Calculated properties

compound, space group, theory, calculated bandgap energy [eV]
TiZrPSe2, #10, HSE12s, 0.00
B2AsP, #115, HSE06, 1.79